DFT results

[HSE06] near-interface interstitial H atom in the Al2O3-on-GaN(0001) stack, Ga-polar (0001) GaN/Al2O3 interface #1, site 1.3 Å into GaN, 1-fold coordinated to N at q = +1, 1-fold to Ga at q = -1 (remark: one site in one model; a metastable level; the H stays a proton, with its electrons on the stack's own atoms; this method missed its lab check; includes rebonding): position of the vertical 0 → +1 level above the top of the valence band of GaN = 1.62 eV, ionic relaxation energy in charge state +1 after a vertical transition from charge state 0 = 1.44 eV, configuration coordinate displacement ΔQ for the +1/0 transition = 10.0 amu^½ Å
[HSE06] an N vacancy near the interface of SiO2 on GaN(1-100), 3.4 Å into the GaN from interface 2, at a site bonded to 4 Ga (remark: one site in one model; a metastable level; this method missed its lab check; includes rebonding): position of the vertical +3 → +2 level above the top of the valence band of GaN = 1.66 eV, ionic relaxation energy in charge state +2 after a vertical transition from charge state +3 = 1.04 eV, position of the vertical +2 → +3 level above the top of the valence band of GaN = -0.29 eV, ionic relaxation energy in charge state +3 after a vertical transition from charge state +2 = 0.92 eV, configuration coordinate displacement ΔQ for the +3/+2 transition = 4.6 amu^½ Å